Simulation summary

With DFT-r2SCAN, we obtain for tantalum(III) nitride (space group P-6m2, hexagonal) (WC-type structure, in uniaxial strain normal to (10-10), lateral lattice held) a separation of the tantalum–nitrogen neighbours most extended by the load at 15% applied tensile strain of 2.477 angstrom, a separation of the tantalum–nitrogen neighbours most extended by the load at 18% applied tensile strain of 2.559 angstrom, a separation of the tantalum–nitrogen neighbours most extended by the load at 21% applied tensile strain of 2.652 angstrom and a separation of the tantalum–nitrogen neighbours most extended by the load at 24% applied tensile strain of 2.772 angstrom.